| formula | symmetry | theory | remark | CdSn2I6–CdSn2Br6 mixing energy (C2/m endmembers as reference) [meV/atom] |
|---|---|---|---|---|
| CdSn2I4Br2 | #12 | rVV10 | doubtful: the cell and its end members may not have kept one structure | 4.984 |